Task: estimate the r²SCAN result for half-Heusler TiPdSn (space group F-43m).
Answer: density 7.70 g/cm³, energy above competing phases -105 meV/atom and cohesive energy 4.63 eV/atom

Q: What does r²SCAN give for hercynite (FeAl2O4)?
A: The density is 4.29 g/cm³, the energy above competing phases is 47 meV/atom and the cohesive energy is 6.04 eV/atom.
In experiments on it, the density is 4.265 g/cm³ (hercynite, X-ray density).

Task: estimate the r2SCAN+D4 result for alpha-TiNBr (space group Pmmn, No. 59).
Answer: density 4.25 g/cm³ and energy above competing phases -40 meV/atom

Q: What does optB86b-vdW give for Cu1 Sr1 (space group P6_3/mmc, No. 194)?
A: The density is 4.14 g/cm³, the energy above competing phases is -24 meV/atom and the states at Fermi level is 0.54 per eV per atom.